Computed values

Q: What does DFT-r2SCAN give for ScCsO2 (No. 194)?
A: The bulk modulus is 103 GPa.

Q: What does r²SCAN+rVV10 give for TaTlO4 (No. 109)?
A: The bulk modulus is 198 GPa.

Task: estimate the DFT-r2SCAN result for CuCaP (No. 194).
Answer: bulk modulus 81 GPa

Q: What does DFT-r2SCAN give for LuZrOsZn (P4/nmm)?
A: The bulk modulus is 134 GPa.

Task: estimate the r²SCAN+rVV10 result for CuTlSe2 (No. 122).
Answer: bulk modulus 58 GPa

Q: What does r²SCAN+rVV10 give for Pt3Tl2SeS3 (No. 2)?
A: The bulk modulus is 64 GPa.

Task: estimate the DFT-r2SCAN result for Al2BeLi (No. 63).
Answer: bulk modulus 65 GPa

Q: What does DFT-PBE give for β-Fe2O(PO4) (I41/amd)?
A: The bulk modulus is 153 GPa.

Q: What does r²SCAN+rVV10 give for Be2Tl3NaF8 (No. 164)?
A: The bulk modulus is 46 GPa.

Q: What does r²SCAN+rVV10 give for Pb2XeI2F2 (I4/mmm)?
A: The bulk modulus is 18 GPa.

Q: What does DFT-r2SCAN give for TaHf2GdB6 (No. 6)?
A: The bulk modulus is 192 GPa.

Task: estimate the r²SCAN+rVV10 result for WCs2O4 (No. 12).
Answer: bulk modulus 26 GPa

Task: estimate the r²SCAN+rVV10 result for ordered Sb2Te1.5Se1.5 (No. 160).
Answer: bulk modulus 33 GPa

Task: estimate the r²SCAN+U result for Ni2CdF6 (No. 136).
Answer: bulk modulus 108 GPa

Task: estimate the DFT-r2SCAN result for jadeite (AlNaSi2O6).
Answer: bulk modulus 139 GPa
As measured, AlNaSi2O6 (C2/c) has a bulk modulus of 143 GPa (clinopyroxene, adiabatic).

Task: estimate the DFT-r2SCAN result for fergusonite NbLaO4 (No. 15).
Answer: bulk modulus 102 GPa
Experimentally, NbLaO4 (C2/c) has a bulk modulus of 111 GPa.

Task: estimate the r²SCAN+rVV10 result for RbMn2AlO6 (R-3).
Answer: bulk modulus 76 GPa

Q: What does DFT-r2SCAN give for In2Au7Pt (No. 38) (no spin)?
A: The bulk modulus is 141 GPa.

Task: estimate the DFT-PBE result for Be3Ni2Si (No. 164).
Answer: bulk modulus 172 GPa

Q: What does r²SCAN+rVV10 give for Be4KAs3 (No. 123)?
A: The bulk modulus is 52 GPa.

Q: What does DFT-r2SCAN give for Al3CuHf2 (No. 166)?
A: The bulk modulus is 134 GPa.

Q: What does r²SCAN+U give for Al6CrGeO14H3 (No. 1)?
A: The bulk modulus is 220 GPa.

Task: estimate the DFT-PBE result for In4Pt4La3 (No. 71).
Answer: bulk modulus 90 GPa

Q: What does DFT-r2SCAN give for elpasolite ScKCs2Cl6?
A: The bulk modulus is 20 GPa.